Calculated properties

Q: What does r2SCAN give for an O atom (bonded to 3 In; 3.05 Å from the defect) at interstitial H (charge +1; as a hydroxyl; nearest metals Zn at 2.4 Å, Ga at 2.5 Å, Ga at 2.6 Å, In at 2.8 Å and In at 3.0 Å) in amorphous InGaZnO4 of low density (4.75 g/cm³) (remark: not checked against measurements; a learned potential made the glass; includes a lasting rearrangement of the glass; without the cell's charged background, about 0.2 eV higher per unit of positive charge; with the core hole its sign may differ)?
A: The O 1s binding energy shift in the initial-state approximation, relative to the O mean in the pristine film is 0.29 eV and the initial-state ΔBE(O 1s) vs. the same atom without the defect is 0.48 eV.